* perovskite SrTiO3, (001) film at -1% biaxial strain, space group I4cm, pseudocubic axes a ≤ b: PBEsol on r²SCAN+rVV10 geometries (remark: not checked against measurements) mean Born dynamical charge of strontium in the a direction 2.52 e, average Born effective charge of Sr along the b axis 2.52 e, site-averaged BEC of Sr along c 2.59 e, mean Born dynamical charge of titanium in the a direction 7.26 e, average Born effective charge of Ti along the b axis 7.26 e, site-averaged BEC of Ti along c 6.69 e